Task: estimate the DFT-r2SCAN result for the Ca-Zn-In compound Ca₃Zn₂In₂ [#65].
Answer: orbital-resolved DOS at E_F for Ca 3d (eV⁻¹ per Ca atom) 0.41, orbital-resolved DOS at E_F for Zn 3d (eV⁻¹ per Zn atom) 0.006, orbital-resolved DOS at E_F for In 5s (eV⁻¹ per In atom) 0.031 and orbital-resolved DOS at E_F for In 5p (eV⁻¹ per In atom) 0.57

Q: What does DFT-r2SCAN give for CaTaB₄ (calcium tantalum boride) [#191]?
A: The orbital-resolved DOS at E_F for Ca 3d (eV⁻¹ per Ca atom) is 0.63, the orbital-resolved DOS at E_F for Ta 5d (eV⁻¹ per Ta atom) is 0.56 and the orbital-resolved DOS at E_F for B 2p (eV⁻¹ per B atom) is 0.12.